Calculated properties

BN, sheet; PBEsol; mean in-plane Young's modulus of the sheet: 276.7 N/m
NbRh2CuAl8 in Cmmm; MACE-MPA-0 (machine-learned potential); formation energy: -0.3 eV per atom